According to r2SCAN+rVV10, Zr (space group P63/mmc) has a cohesive energy E_c of 5.96 eV per atom. When Zr (hcp, P63/mmc) is measured, the cohesive energy is 146 kcal/mol, or 6.33 eV per atom (heat of sublimation).
At the GGA-PBEsol level, Ta (tantalum) (space group Im3̄m, #229) shows a cohesive energy E_c of 8.93 eV per atom. Experimentally, it has a cohesive energy of 781 kJ/mol (0 K).
At the rev-vdW-DF2 level, Zn (zinc) (space group P6₃/mmc, #194) shows a cohesive energy E_c of 1.10 eV per atom. Experimentally, Zn (hcp, P63/mmc) has a cohesive energy of 1.35 eV per atom.
According to r2SCAN+rVV10, Al (space group Fm-3m) has a cohesive energy E_c of 3.74 eV per atom. In the lab, it shows a cohesive energy of 3.36 eV per atom (fcc).